With r2SCAN-L, we obtain for WPO4F (C2/c) (remark: doubtful: it includes the strain energy of another functional's geometry) a formation energy of -2.01 eV/atom.

Calculations on CrPt (P4/mmm) with DFT-r2SCAN yield a net magnetic moment of 0.00 μB/atom.